InP:Y (F-43m, [Y] = 1.2×10²¹ cm⁻³, 6.25% of the In sublattice), neutral dopant repeated periodically, cell clamped at the dopant-free r2SCAN+rVV10 lattice, SO coupling ignored / LAK on r²SCAN geometries (remark: not checked against measurements) / mean energy of the Y d level in the conduction band (above the valence band edge): 2.90 eV / bottom of the Y d level in the conduction band (above the valence band edge): 2.50 eV / top of the Y d level in the conduction band (above the valence band edge): 3.40 eV / filling of the Y d level in the conduction band: 0.0 % / share on Y of the Y d level in the conduction band: 38 %